vdW-DF-cx gives the AlMo(100) surface (P4/nmm) (6.4 Å thin film) (remark: doubtful: it includes the strain energy of another functional's geometry) an E_surf of 2.90 J/m^2.